Simulation summary

Within r2SCANh, Ag16InAl15Se8S24 (space group P1) is found to have a total magnetic moment per atom of 0.00 μ_B/atom.

Y<sub>5</sub>Se<sub>2</sub> (space group No. 15) was studied in DFT (r2SCAN), where its total magnetic moment per atom equals 0.00 μ_B/atom.

tetraarsenic triselenide (As<sub>4</sub>Se<sub>3</sub>) (space group No. 62) was studied in r2SCAN+rVV10, where its total magnetic moment per atom equals 0.00 μ_B/atom.

BaAg<sub>2</sub>Ge<sub>2</sub> (space group No. 139) was studied in r2SCAN+rVV10, where its total magnetic moment per atom equals 0.00 μ_B/atom.

Within DFT (r2SCAN), BYF (BaY<sub>2</sub>F<sub>8</sub>) (space group No. 12) is found to have a total magnetic moment per atom of 0.00 μ_B/atom.

Within r2SCAN+rVV10, Sc<sub>3</sub>GeN<sub>2</sub> (space group No. 194) is found to have a total magnetic moment per atom of 0.00 μ_B/atom.

Within hybrid DFT (HSE06), Ba15PbZr4Ti12O48 (space group R3m) is found to have a total magnetic moment per atom of 0.00 μ_B/atom.

L12 TiZn3 (space group Pm-3m) was studied in DFT (r2SCAN), where its total magnetic moment per atom equals 0.00 μ_B/atom.

NdFeRu (space group No. 74) was studied in r2SCAN+rVV10 (remark: 4f moments left out; the magnetic order is undecided), where its total magnetic moment per atom equals 0.95 μ_B/atom.

Within DFT (r2SCAN), V8Ga (space group C2/m) is found to have a total magnetic moment per atom of 0.00 μ_B/atom.

Within hybrid DFT (HSE06), Cu<sub>2</sub>CdSiS<sub>4</sub> (space group No. 121) is found to have a total magnetic moment per atom of 0.00 μ_B/atom.

Sr2MgUO6 (space group P21/c) was studied in hybrid DFT (HSE06), where its total magnetic moment per atom equals 0.00 μ_B/atom.

Within r2SCANh, Ag<sub>16</sub>InGa<sub>7</sub>Al<sub>8</sub>S<sub>32</sub> (space group No. 82) is found to have a total magnetic moment per atom of 0.00 μ_B/atom.

Within DFT (r2SCAN), Zr4NiZn (space group I422) is found to have a total magnetic moment per atom of 0.00 μ_B/atom.

ScPtGe (space group No. 62) was studied in DFT (r2SCAN), where its total magnetic moment per atom equals 0.00 μ_B/atom.

Bi<sub>4</sub>SbSi<sub>5</sub>O<sub>18</sub> (space group No. 6) was studied in hybrid DFT (HSE06) (remark: the magnetic order is undecided), where its total magnetic moment per atom equals 0.04 μ_B/atom.

BaSeF6 (space group R-3m) was studied in r2SCAN+rVV10, where its total magnetic moment per atom equals 0.00 μ_B/atom.

Ag5Pb2O6 (space group P-31m) was studied in DFT (r2SCAN), where its total magnetic moment per atom equals 0.00 μ_B/atom.

W2CuAl5 (space group P4/mmm) was studied in DFT (PBEsol), where its total magnetic moment per atom equals 0.00 μ_B/atom.

Within rev-vdW-DF2, GeAs<sub>2</sub>Se<sub>4</sub> (space group No. 166) is found to have a total magnetic moment per atom of 0.00 μ_B/atom.

Within DFT (r2SCAN), LaPd<sub>12</sub>B<sub>6</sub> (space group No. 36) is found to have a total magnetic moment per atom of 0.00 μ_B/atom.

Bi<sub>2</sub>OF<sub>4</sub> (space group No. 15) was studied in DFT (r2SCAN), where its total magnetic moment per atom equals 0.00 μ_B/atom.

Within DFT (PBEsol), Ti<sub>4</sub>Ni<sub>2</sub>P<sub>3</sub> (space group No. 38) is found to have a total magnetic moment per atom of 0.00 μ_B/atom.

Within DFT (r2SCAN), V3B4 (space group Immm) is found to have a total magnetic moment per atom of 0.00 μ_B/atom.